{"formula": "Sb substituting for Cu at the Σ9 (221)[1-10] symmetric tilt grain boundary in fcc Cu", "case": "1 Sb per 0.39 nm² of GB, tension ⊥ GB, 0 K, fixed lateral cell, 80-site bicrystal, min. lateral size 5.1 Å, GB–GB distance 12 Å", "xc": "PBEsol", "remark": "not checked against measurements", "relative change in theoretical tensile strength from the clean GB [%]": -11.7}